Calculated properties

At the SevenNet-0 (machine-learned potential) level, Sc3Al2N5 (space group R-3m) (+1% biaxial strain in the (11-20) plane) shows a strain energy of 2.661 meV/atom and an average in-plane stress (σ_xx + σ_yy)/2 (tensile > 0) of 4.120 GPa. According to PBE+D3(BJ), BiIn2SbTe6 (space group R3m) (-1% biaxial strain in the (001) plane) has a strain energy of 1.214 meV/atom and an average in-plane stress (σ_xx + σ_yy)/2 (tensile > 0) of -0.624 GPa. According to PET-OMat-S+D3(BJ) (machine-learned potential), Sc2O3 (space group R3m) (+0.5% uniaxial strain along [1-100]) has a strain energy of 0.136 meV/atom and a longitudinal stress in uniaxial tension (+) or compression (−) of 0.702 GPa. According to PBEsol, SiO2 (space group C2/c) (-4.5% uniaxial strain along [010], other dimensions held) has a strain energy of 7.701 meV/atom and a longitudinal stress in uniaxial tension (+) or compression (−) of -3.225 GPa. At the PET-MAD-S 1.6 (machine-learned potential) level, an isolated sheet of Zr2Sn2SSe7 (+2.4% uniaxial strain in its plane, at right angles to a shortest lattice vector, other dimensions held) shows a strain energy of 4.075 meV/atom and a uniaxial stress (tension positive) of 1.296 N/m. At the SevenNet-0 (machine-learned potential) level, IrIn2 (space group Fddd) (+1.6% biaxial strain in the (010) plane) shows a strain energy of 1.870 meV/atom and an average in-plane stress (σ_xx + σ_yy)/2 (tensile > 0) of 0.953 GPa. At the PBE level, Ge2Sb2Te5 (space group Cm) (-2% biaxial strain in the (001) plane) (remark: doubtful) shows a strain energy of 7.217 meV/atom. At the MACE-MPA-0 (machine-learned potential) level, beta-Li3PO4 (space group Pmn21) (+0.8% uniaxial strain along [001]) shows a strain energy of 0.241 meV/atom and a longitudinal stress in uniaxial tension (+) or compression (−) of 0.943 GPa. According to LDA, PtS2 (space group P-3m1) (+1% biaxial strain in the (0001) plane) has a strain energy of 2.578 meV/atom and an average in-plane stress (σ_xx + σ_yy)/2 (tensile > 0) of 2.460 GPa. At the PBE level, Co5Cu (space group P-6m2) (+3% biaxial strain in the (0001) plane, other dimensions held) (remark: doubtful) shows a strain energy of 27.01 meV/atom. At the PET-OMAD-S (machine-learned potential) level, SnSi3C4 (space group P3m1) (+3% biaxial strain in the (0001) plane, other dimensions held) shows a strain energy of 29.53 meV/atom and an average in-plane stress (σ_xx + σ_yy)/2 (tensile > 0) of 12.59 GPa. According to PET-OMat-S+D3(BJ) (machine-learned potential), Sc2BiAlO6 (space group R3) (+4.5% shear strain between [11-20] and [0001]) has a strain energy of 5.499 meV/atom and a shearing stress of 3.193 GPa. According to PBE+D3(BJ), LiInO2 (space group R-3m) (+1.5% uniaxial strain along [0001]) has a strain energy of 1.017 meV/atom and a longitudinal stress in uniaxial tension (+) or compression (−) of 1.954 GPa. According to MACE-MPA-0 (machine-learned potential), NaBiS2 (space group I4_1/amd) (+1.2% uniaxial strain along [100]) has a strain energy of 1.113 meV/atom and a longitudinal stress in uniaxial tension (+) or compression (−) of 1.214 GPa. At the PBEsol level, Fe2Co6NiSi3 (space group I4/mmm) (+2% uniaxial strain along [100], other dimensions held) (remark: doubtful) shows a strain energy of 4.786 meV/atom. According to PET-MAD-S 1.6 (machine-learned potential), BeCd4Zn3Te8 (space group Pm) (+1% biaxial strain in the (100) plane) has a strain energy of 1.390 meV/atom and an average in-plane stress (σ_xx + σ_yy)/2 (tensile > 0) of 0.716 GPa. According to MACE-MPA-0 (machine-learned potential), Ru2GaP (space group P2_1) (-1% uniaxial strain along [001]) has a strain energy of 0.612 meV/atom and a longitudinal stress in uniaxial tension (+) or compression (−) of -1.426 GPa. At the GFN1-xTB (tight binding) level, Pb4SSeTe2 (space group P2/m) (+1.8% shear strain between [100] and [010]) shows a strain energy of 1.716 meV/atom and a shearing stress of 1.126 GPa. According to MACE-MPA-0 (machine-learned potential), Ti2CN (space group P4/mmm) (+2% biaxial strain in the (001) plane) has a strain energy of 16.14 meV/atom and an average in-plane stress (σ_xx + σ_yy)/2 (tensile > 0) of 12.50 GPa. At the PET-OMAD-S (machine-learned potential) level, InAlO3 (space group R3c) (+1.5% uniaxial strain along [1-100]) shows a strain energy of 1.947 meV/atom and a longitudinal stress in uniaxial tension (+) or compression (−) of 4.031 GPa. At the PBE level, ordered W0.75Mo0.25O3 (space group Pmm2) (+3% uniaxial strain along [010], other dimensions held) (remark: doubtful: it includes the strain energy of another functional's geometry) shows a strain energy of -2.035 meV/atom. According to LDA, Y3InN4 (space group R-3m) (-1.6% uniaxial strain along [0001]) has a strain energy of 3.253 meV/atom and a longitudinal stress in uniaxial tension (+) or compression (−) of -4.651 GPa. According to PBE, ordered Sn0.25Si0.25Ge0.5 (space group P-4m2) (+2.4% uniaxial strain along [001]) has a strain energy of 3.254 meV/atom and a longitudinal stress in uniaxial tension (+) or compression (−) of 1.758 GPa. According to optB88-vdW, Na3As (space group Fm-3m) (-1% uniaxial strain along [110]) has a strain energy of 0.202 meV/atom and a longitudinal stress in uniaxial tension (+) or compression (−) of -0.298 GPa. At the r2SCAN level, GeSi2O6 (space group C222) (+1% uniaxial strain along [001], other dimensions held) shows a strain energy of 0.603 meV/atom and a longitudinal stress in uniaxial tension (+) or compression (−) of 1.797 GPa. At the PET-MAD-S 1.6+D3(BJ) (machine-learned potential) level, Mg3Zn5O8 (space group Cm) (-1.5% biaxial strain in the (100) plane) shows a strain energy of 3.498 meV/atom and an average in-plane stress (σ_xx + σ_yy)/2 (tensile > 0) of -3.274 GPa. According to MACE-MPA-0 (machine-learned potential), Cs6NiCdO2 (space group P-6m2) (-1.5% biaxial strain in the (10-10) plane, other dimensions held) has a strain energy of 0.806 meV/atom and an average in-plane stress (σ_xx + σ_yy)/2 (tensile > 0) of -0.176 GPa. According to rev-vdW-DF2, Sn2Ti2SSe7 (space group P3m1) (+2.4% uniaxial strain along [11-20]) has a strain energy of 3.553 meV/atom and a longitudinal stress in uniaxial tension (+) or compression (−) of 2.057 GPa. According to SevenNet-0 (machine-learned potential), ThPd (space group Pnma) (+1.5% biaxial strain in the (001) plane, other dimensions held) has a strain energy of 6.089 meV/atom and an average in-plane stress (σ_xx + σ_yy)/2 (tensile > 0) of 2.536 GPa. At the PET-OMat-S (machine-learned potential) level, a sheet of NbWS2Se2 (-0.5% uniaxial strain along a shortest lattice vector) shows a strain energy of 0.156 meV/atom and a uniaxial stress (tension positive) of -0.381 N/m. According to revPBE, CdHgSSe (space group R3m) (-3% biaxial strain in the (0001) plane, other dimensions held) has a strain energy of 20.32 meV/atom and an average in-plane stress (σ_xx + σ_yy)/2 (tensile > 0) of -4.069 GPa. According to PET-MAD-S 1.6 (machine-learned potential), Zn3S2Se (space group Cm) (-0.8% uniaxial strain along [100]) has a strain energy of 0.380 meV/atom and a longitudinal stress in uniaxial tension (+) or compression (−) of -0.711 GPa.